| Compound | Space group | Method | Result |
|---|---|---|---|
| Li7CrN4 (lithium chromium nitride) | P42/nmc, No. 137 | HSE06 | size of the largest magnetic moment inside any chromium atomic sphere 0.81 Bohr magnetons |
| K4In3RuO8 (potassium indium ruthenium oxide) | R-3m, No. 166 | HSE06 | size of the largest magnetic moment inside any ruthenium atomic sphere 0.69 Bohr magnetons |
| Bi2MgMnO6 (bismuth magnesium manganese oxide) | P21/c, No. 14 | HSE06 | size of the largest magnetic moment inside any manganese atomic sphere 2.62 Bohr magnetons |
| MnAl2I6Cl2 | C2/m | HSE06 | size of the largest magnetic moment inside any manganese atomic sphere 4.54 Bohr magnetons |
| ZrMoO4 (zirconium molybdenum oxide) | C2/m, No. 12 | HSE06 | size of the largest magnetic moment inside any molybdenum atomic sphere 1.13 Bohr magnetons |
| InVBr3 (indium vanadium bromide) | Pnma, No. 62 | HSE06 | size of the largest magnetic moment inside any vanadium atomic sphere 2.58 Bohr magnetons |
| Y4AuN3 (yttrium gold nitride) | P63/mmc, No. 194 | HSE06 | size of the largest magnetic moment inside any gold atomic sphere 0.11 Bohr magnetons |
| SrCo2AsP | I4mm, No. 107 | HSE06 | size of the largest magnetic moment inside any cobalt atomic sphere 1.10 Bohr magnetons |